Computed values

Calculations on an ordered alloy with Pt on 1 of 16 Mo sites in Mo in Im-3m (neutral Mo15Pt cell of symmetry Pm-3m, in tension along [100], other stresses relaxed) with r2SCAN yield a length of the most stretched Mo–Mo bond at 11.2% tensile strain of 3.631 Å, a length of the most stretched Mo–Mo bond at 12.5% tensile strain of 3.682 Å and a length of the most stretched Mo–Mo bond at 15% tensile strain of 3.781 Å.